1. the gas-phase ion-pair formation e⁻ + ZrCl4(PH3) → ZrCl3(PH3)⁺ + Cl⁻ + e⁻: r2SCAN-D4//ωB97X-D3(BJ) (remark: not checked against measurements) thermodynamic energy threshold E<sub>thr</sub> at 0 K 7.57 eV
2. gas-phase dissociative electron attachment e⁻ + BiMe3 → BiMe2⁻ + CH3: CCSD(T)//ωB97X-D3(BJ) (remark: not checked against measurements) thermodynamic energy threshold E<sub>thr</sub> at 0 K 1.21 eV
3. gas-phase dissociative electron attachment e⁻ + BH(NMe2)2 → BH(NMe2)⁻ + NMe2: ωB97M-V//ωB97X-D3(BJ) (remark: not checked against measurements) thermodynamic energy threshold E<sub>thr</sub> at 0 K 4.90 eV
4. dissociative (e,2e) reaction of gas-phase FeH<sub>2</sub>(CO)<sub>2</sub> leading to neutral FeH(CO)<sub>2</sub> and the H⁺ ion: r2SCAN-D4//ωB97X-D3(BJ) (remark: not checked against measurements; a ground state's spin is unsure) thermodynamic energy threshold E<sub>thr</sub> at 0 K 16.29 eV